First-principles data

Q: What does PBEsol give for AuCuO2 in R-3m?
A: The near-Fermi-level density of states (DOS, window half-width ≈ 0.2 eV) is 0.472 states/eV per atom and the average vF is 3.424 10⁵ m/s.

Task: estimate the TPSS result for Ni2Al3 in I4/mmm.
Answer: near-Fermi-level density of states (DOS, window half-width ≈ 0.2 eV) 0.263 states/eV per atom

Q: What does HSE06 give for Ni3InSnS2 in R-3m (-1.5% biaxial strain in the (0001) plane)?
A: The near-Fermi-level density of states (DOS, window half-width ≈ 0.2 eV) is 0.292 states/eV per atom, the energy difference ΔE with respect to the unstrained lattice is 3.623 meV/atom and the half-trace of the in-plane stress tensor (compression negative) is -2.459 GPa.

Task: estimate the HSE06 result for Ni2AgSn in Ama2.
Answer: near-Fermi-level density of states (DOS, window half-width ≈ 0.2 eV) 0.404 states/eV per atom

Q: What does v2-sregTM give for TiCo7 in P-6m2 (-0.75% biaxial strain in the (0001) plane) (remark: doubtful)?
A: The near-Fermi-level density of states (DOS, window half-width ≈ 0.2 eV) is 1.008 states/eV per atom, the degree of spin polarisation around EF is -60.99 % and the largest local magnetic moment (spin contribution) is 1.596 Bohr magnetons.

Q: What does AM05 give for Cu2Ag7 in P-31m?
A: The near-Fermi-level density of states (DOS, window half-width ≈ 0.2 eV) is 0.238 states/eV per atom.

Q: What does MS-B86bl give for RhInCu2 in Pmm2 (keeping the RhAgCu2 lattice)?
A: The near-Fermi-level density of states (DOS, window half-width ≈ 0.2 eV) is 0.452 states/eV per atom.

Task: estimate the HSE06 result for CoCu6 in C2/m.
Answer: near-Fermi-level density of states (DOS, window half-width ≈ 0.2 eV) 0.246 states/eV per atom, degree of spin polarisation around EF -12.18 % and largest local magnetic moment (spin contribution) 2.160 Bohr magnetons

Task: estimate the PBEsol+SOC result for Sc3Sn in Pm-3m.
Answer: near-Fermi-level density of states (DOS, window half-width ≈ 0.2 eV) 1.987 states/eV per atom

Q: What does WC give for Li2NiIn in F-43m?
A: The near-Fermi-level density of states (DOS, window half-width ≈ 0.2 eV) is 0.463 states/eV per atom and the average vF is 6.798 10⁵ m/s.

Q: What does PBEsol give for Mg2LaSmCu4 in P-6m2 (uniaxially strained by -1% along [0001]) (remark: doubtful)?
A: The near-Fermi-level density of states (DOS, window half-width ≈ 0.2 eV) is 1.687 states/eV per atom.

Q: What does HSE06 give for Hf3Sn in Cmcm?
A: The near-Fermi-level density of states (DOS, window half-width ≈ 0.2 eV) is 0.541 states/eV per atom.